Formula & Symmetry & Case & Functional & Result \\
\hline
SnTeS₄ & No. 31 & - & HSE06+D3(BJ) & calculated minimum vertical band gap 1.542 eV; directionally averaged hole effective mass (harmonic mean) 0.666 mₑ \\
CsSnSb & No. 186 & (112̄0) surface, 6.7 Å film & HSE & calculated minimum vertical band gap 1.131 eV \\